Computed values

At the r2SCAN+U level, Cu2NiIrO6 (space group P1) shows an electrons per atom (filled shells, Cu 3d) of 9.2, a band centre from the valence band top (filled shells, Cu 3d) of -3.75 eV, an electrons per atom (filled shells, Ni 3d) of 8.2, a band centre from the valence band top (filled shells, Ni 3d) of -3.28 eV, an electrons per atom (filled shells, Ir 5d) of 6.2 and a band centre from the valence band top (filled shells, Ir 5d) of -4.86 eV.
According to DFT (r2SCAN), IrK2H2F8 (space group P2_1/c, #14) has an electrons per atom (filled shells, F 2p) of 5.6 and a band centre from the valence band top (filled shells, F 2p) of -4.51 eV.